Calculated properties

(110)-oriented orthorhombic Be3N4W surface in Pmn2_1, no. 31 / r²SCAN / surface energy: 1.07 J/m²
(103)-oriented tetragonal Pd2Zr surface in I4/mmm, no. 139 / r²SCAN / surface energy: 1.83 J/m²